{"formula": "stannite-type copper zinc germanium sulfide", "xc": "DFT (r2SCAN)", "formation energy from the elements [eV per atom]": -0.56}
{"formula": "ZnFeSi2O6", "sg": "C2/c", "xc": "r2SCAN+rVV10", "density [g cm⁻³]": 4.14, "E_compound − E_competing phases [meV per atom]": 47, "cohesive energy of the solid [eV per atom]": 5.73}
{"formula": "ThCr₂Ge₂C (001)", "sg": "P4/mmm", "xc": "DFT (r2SCAN)", "workfunction [eV]": 2.64}
{"formula": "intermetallic Y₅Pt₃", "sg": "P6₃/mcm", "xc": "r2SCAN+rVV10", "density [g cm⁻³]": 9.07, "E_compound − E_competing phases [meV per atom]": 35, "cohesive energy of the solid [eV per atom]": 6.04, "total DOS at the Fermi energy [per eV per atom]": 0.89}
{"formula": "intermetallic ZrMnPd₆", "sg": "Fm3̄m", "xc": "DFT (r2SCAN)", "net magnetization [Bohr magnetons per atom]": 0.00}
{"formula": "bismuth indium sulfide (Bi₃InS₆)", "sg": "R3m", "case": "neutral point defect V_In", "xc": "DFT (r2SCAN)", "ΔM_tot per vacancy [Bohr magnetons]": 1}
{"formula": "Cd₂FeSbO₆", "sg": "R3", "xc": "r2SCAN+U", "net magnetization [Bohr magnetons per atom]": 0.00}
{"formula": "Ba₈Zr₃Sb₄O₂₄", "sg": "P3̄m1", "xc": "hybrid DFT (HSE06)", "formation energy from the elements [eV per atom]": -2.63}
{"formula": "barium aluminum oxide (BaAl₄O₇)", "sg": "Pnma", "case": "point defect Sᵢ", "xc": "the study of a defect (r2SCAN, against HSE06's band edges)", "defect formation energy at mid-gap under the most favorable growth conditions [eV]": 3.18, "interstitial formation energy at mid-gap (elemental reference) [eV]": 2.56}
{"formula": "stannite-type silver zinc tin sulfide (110)", "case": "against: GaAs", "xc": "HSE06, as a correction to r2SCAN+rVV10", "IP_HSE06 [eV]": 6.59, "EA (HSE06) [eV]": 5.23}
{"formula": "intermetallic Zr₂Fe₃Al", "sg": "P6₃/mmc", "xc": "DFT (r2SCAN)", "shear modulus [GPa]": 81, "elastic modulus [GPa]": 201}
{"formula": "CrGeO₄", "sg": "I4₁md", "xc": "DFT (r2SCAN)", "net magnetization [Bohr magnetons per atom]": 0.33}
{"formula": "cesium tin telluride (Cs₂SnTe₄)", "sg": "Pnma", "xc": "r2SCAN+rVV10", "average volume per atom [Å^3/atom]": 41.5}
{"formula": "Ca₁₆N₈SF₇", "sg": "P1̄", "xc": "hybrid DFT (HSE06)", "remark": "the magnetic order is undecided", "net magnetization [Bohr magnetons per atom]": 0.03}
{"formula": "cesium tetraperoxotantalate", "sg": "I4̄2m", "xc": "hybrid DFT (HSE06)", "theoretical band gap [eV]": 5.31}
{"formula": "calcite (calcium carbonate)", "xc": "r2SCAN+U ΔSCF, scaled to measurement", "estimated lowest 4f→5d absorption energy of Ce³⁺ [eV]": 3.86}
{"formula": "ZnSnSbP", "sg": "Cc", "xc": "the study of doping limits (r2SCAN+rVV10, against HSE06's band edges)", "E_CBM − E_pin for n-type doping [eV]": 0.27, "p-type doping limit above the VBM [eV]": -0.31}
{"formula": "bismuth scandium molybdenum sulfide (Bi₁₅Sc₁₆MoS₄₈)", "sg": "R3", "case": "(011̄2)-oriented surface", "xc": "DFT (r2SCAN)", "γ_surf [J m⁻²]": 0.39}
{"formula": "intermetallic RuIr₇", "sg": "Fm3̄m", "xc": "DFT (r2SCAN)", "shear modulus [GPa]": 243, "elastic modulus [GPa]": 599}
{"formula": "lanthanum ruthenium boride (LaRu₂B₂)", "sg": "Fddd", "case": "(101)-oriented surface", "xc": "the study of adsorption in HSE06 (starting from r2SCAN's structures)", "HSE06 adsorption energy of H [eV]": -0.972}
{"formula": "AgPtO2", "sg": "P2/m", "xc": "an optimally tuned hybrid with spin-orbit coupling", "theoretical band gap [eV]": 1.66}
{"formula": "palladium copper silicide (Pd₄Cu₅Si)", "sg": "P1̄", "case": "neutral point defect V_Cu", "xc": "DFT (r2SCAN)", "ΔM_tot per vacancy [Bohr magnetons]": 0.00}
{"formula": "ruthenium germanide (RuGe₂)", "sg": "C2/m", "case": "(201̄)-oriented surface, sites: 1", "xc": "RPA, on RPBE's structures", "CO adsorption energy (RPA) [eV]": -0.24, "COOH adsorption energy (RPA) [eV]": -0.37, "random-phase approximation (RPA) relative adsorption energy ΔEad(CO) − ΔEad(COOH) [eV]": 0.13}
{"formula": "zirconium aluminum germanide (Zr₄AlGe₇)", "sg": "I4̄m2", "xc": "DFT (r2SCAN)", "theoretical band gap [eV]": 0.00}